Computed values

SG4 predicts that Hf₃CN₂ (P4/mmm, #123) has a near-Fermi-level density of states (DOS, window half-width ≈ 0.4 eV) of 0.248 states/eV per atom.
r2SCAN+D3(BJ)-ATM+SOC gives ordered La₄Ge₂.₅Sn₀.₅ (I4̄, #82) a near-Fermi-level density of states (DOS, window half-width ≈ 0.4 eV) of 0.395 states/eV per atom.
mBEEF predicts that a neutral Ga antisite on the Mg site in Mg₂Ir₂Ga (P4/mbm, #127) (40-atom cell) has a near-Fermi-level density of states (DOS, window half-width ≈ 0.4 eV) of 0.264 states/eV per atom.
r2SCAN gives Ag on the Ru site (site 2 of 3) in Ru₅Rh₂Al₇ (P2/m, #10) (1 in 10) a near-Fermi-level density of states (DOS, window half-width ≈ 0.4 eV) of 0.460 states/eV per atom.
mTASK predicts that MgMoPd6 (P4/mmm) has a near-Fermi-level density of states (DOS, window half-width ≈ 0.4 eV) of 0.482 states/eV per atom.
r2SCAN gives a neutral Mo antisite on the Ti site in Ti₂MoBi (P4/mmm, #123) (32-atom cell) a near-Fermi-level density of states (DOS, window half-width ≈ 0.4 eV) of 0.685 states/eV per atom.
r2SCAN gives a neutral B antisite on the As site in B₃NPAs (Cm, #8) (24-atom cell) a near-Fermi-level density of states (DOS, window half-width ≈ 0.4 eV) of 0.091 states/eV per atom.
r2SCAN gives a neutral Ni antisite on the Ir site in CuNiIrS₄ (Imma, #74) (28-atom cell) a near-Fermi-level density of states (DOS, window half-width ≈ 0.4 eV) of 0.451 states/eV per atom.
rev-vdW-DF2 gives P on the C site in Mn₃ZnC (Pm3̄m, #221) (25% P) a near-Fermi-level density of states (DOS, window half-width ≈ 0.4 eV) of 0.997 states/eV per atom, a spin polarization near the Fermi level of -17.38 %, a M_tot per cell of 20.19 μ_B and a maximum spin magnetic moment on a single atom of 1.826 μ_B.
HSE06 predicts that a neutral As antisite on the Mo site (site 1 of 2) in K₂Mo₃As₃ (P6̄m2, #187) (32-atom cell) has a near-Fermi-level density of states (DOS, window half-width ≈ 0.4 eV) of 0.323 states/eV per atom.
r2SCAN predicts that a neutral In antisite on the Pt site in Rh₂PtIn (I4/mmm, #139) (32-atom cell) has a near-Fermi-level density of states (DOS, window half-width ≈ 0.4 eV) of 0.921 states/eV per atom.
PBEsol predicts that Ti on the Cr site in Ta₂Cr (I4/mmm, #139) (1 in 9) has a near-Fermi-level density of states (DOS, window half-width ≈ 0.4 eV) of 1.131 states/eV per atom.
WC gives P on the Ge site (site 4 of 5) in ordered Sn₀.₁Ge₀.₉ (Cm, #8) (1 in 27) a near-Fermi-level density of states (DOS, window half-width ≈ 0.4 eV) of 0.159 states/eV per atom.
MS1 predicts that Ni on the Co site (next to 7 Si and 1 V) in VCo₂Si₃ (R3m, #160) (1 in 8) has a near-Fermi-level density of states (DOS, window half-width ≈ 0.4 eV) of 0.379 states/eV per atom.
vdW-DF-C09 predicts that MoOI4 (P1) has a near-Fermi-level density of states (DOS, window half-width ≈ 0.4 eV) of 0.557 states/eV per atom.
LDA predicts that titanium nitride (TiN) (P6̄2m, #189) has a near-Fermi-level density of states (DOS, window half-width ≈ 0.4 eV) of 0.687 states/eV per atom.
r2SCAN gives CoNi₆Ge (P6̄m2, #187) (middle pair) a near-Fermi-level density of states (DOS, window half-width ≈ 0.4 eV) of 0.944 states/eV per atom, a spin polarization near the Fermi level of -61.97 %, a M_tot per cell of 10.54 μ_B, a maximum spin magnetic moment on a single atom of 2.104 μ_B and a pair association energy (negative favors association) of 0.015 eV.
r2SCAN gives Heusler MnCo₂Si (Fm3̄m, #225) a near-Fermi-level density of states (DOS, window half-width ≈ 0.4 eV) of 0.308 states/eV per atom, a spin polarization near the Fermi level of 84.35 % and a maximum spin magnetic moment on a single atom of 3.169 μ_B. Experiment gives it an ordered moment of 3.6 μB (L21, for Mn).
HSE06 gives La on the Y site in Mg₃Y₃CuSi₂ (P6̄2m, #189) (1 in 9) a near-Fermi-level density of states (DOS, window half-width ≈ 0.4 eV) of 0.266 states/eV per atom.
PBEsol gives ScPt₂Ag (I4/mmm, #139) a near-Fermi-level density of states (DOS, window half-width ≈ 0.4 eV) of 0.359 states/eV per atom.
LDA predicts that Sc₅SiSe₄ (I4/m, #87) has a near-Fermi-level density of states (DOS, window half-width ≈ 0.4 eV) of 0.457 states/eV per atom.
r2SCAN gives a neutral Y vacancy defect in La₂YSn (P4/mmm, #123) (32-atom cell) a near-Fermi-level density of states (DOS, window half-width ≈ 0.4 eV) of 1.177 states/eV per atom.
PBEsol predicts that Pt₅Ag₃ (Cmmm, #65) has a near-Fermi-level density of states (DOS, window half-width ≈ 0.4 eV) of 0.855 states/eV per atom.
LDA predicts that Hg substituting for Al in BaLaAl2Ge2 (P-3m1) (1 in 8) has a near-Fermi-level density of states (DOS, window half-width ≈ 0.4 eV) of 0.476 states/eV per atom.